Q: What does r2SCAN give for the (101̄0) surface plane of Mg₂S₃Sn [P3̄m1, no. 164] (slab thickness = 16.4 Å)?
A: The ionization potential is 4.1 eV.

Q: What does PBE give for the (010) surface of HfSiO4 [Cmmm] (6.5 Å film)?
A: The ionization potential is 7.5 eV.

Q: What does PBEsol give for the (100) surface plane of ordered Hf₀.₅Zr₀.₅Se₂ [I4̄m2, no. 119] (slab thickness = 7.9 Å) (remark: doubtful: the cell's symmetry or starting geometry may have kept it from a lower structure)?
A: The ionization potential is 5.4 eV.

Task: estimate the PBEsol result for the (112̄0) surface plane of KLuS₂ [R3̄m, no. 166] (slab thickness = 6.0 Å).
Answer: ionization potential 4.2 eV

Q: What does PW91+U give for the (112̄0) surface plane of wurtzite SZn [P6₃mc, no. 186] (slab thickness = 3.8 Å)?
A: The ionization potential is 6.6 eV.
As measured, SZn (phase not stated) has an ionisation energy of 7.5 eV.

Q: What does HSE06@PBE give for a 2D form of Hf₂S₃Se₃Zr [Cm, no. 8] (3-layer slab)?
A: The ionization potential is 6.2 eV.

Task: estimate the PBEsol result for the (112̄0) surface plane of BiP [R3m, no. 160] (slab thickness = 6.1 Å).
Answer: ionization potential 4.6 eV

Q: What does PBE+D3(BJ) give for the (010) surface plane of ordered AlP₀.₇₅As₀.₂₅ [Cm, no. 8] (slab thickness = 7.8 Å)?
A: The ionization potential is 5.5 eV.

Task: estimate the PBE+D3(BJ) result for the (11-20) surface of CuPt-ordered InGaAs2 [R3m] (8.4 Å film).
Answer: ionization potential 4.9 eV

Q: What does r2SCAN+rVV10 give for a slab model of the (110) surface of Br₆Cs₂Pt (~8 Å thick, outermost Br replaced by H)?
A: The ionization potential is 5.7 eV.

Task: estimate the LDA result for the (110) surface plane of zinc-blende BP (slab thickness = 12.8 Å).
Answer: ionization potential 5.7 eV

Task: estimate the LDA result for a 2D form of BiSbSnTe₄ [R3m, no. 160] (1L).
Answer: ionization potential 5.2 eV